[r2SCAN+rVV10] layered hexagonal (held flat) Al0.67Sc0.33N with Ca on 2.08% of the cation sites and Hf on 2.08% of the cation sites, stress-free, one quasi-random Al30Sc16HfCaN48 cell: effective CN of Hf = 4.9, d_mean(Hf), bond length = 2.092 Å, effective CN of N = 4.5, d_mean(N), bond length = 2.024 Å
[r2SCAN+rVV10] o-Hf0.5Zr0.5O2 (Pca2₁, polar) with 3.12% of O sites vacant and uncompensated, (111) film, biaxial strain ε = +2%, one quasi-random cation arrangement in a Hf16Zr16O62 cell: effective CN of Hf = 6.6, d_mean(Hf), bond length = 2.143 Å, effective CN of Zr = 6.3, d_mean(Zr), bond length = 2.150 Å, effective CN of O = 3.4, d_mean(O), bond length = 2.146 Å
[r2SCAN+rVV10] polar orthorhombic (Pca21) Hf0.5Zr0.5O2 with Se on 3.12% of the anion sites, σ = 0, single SQS configuration, Hf16Zr16O62Se2: effective CN of Hf = 6.6, d_mean(Hf), bond length = 2.136 Å, effective CN of Zr = 6.5, d_mean(Zr), bond length = 2.156 Å, effective CN of O = 3.4, d_mean(O), bond length = 2.142 Å
[r2SCAN+rVV10] non-polar orthorhombic (Pbcn) HfO2, clamped to the polar phase's (001) plane at -1% biaxial strain, in its own lowest orientation: effective CN of Hf = 5.8, d_mean(Hf), bond length = 2.083 Å, effective CN of O = 2.9, d_mean(O), bond length = 2.083 Å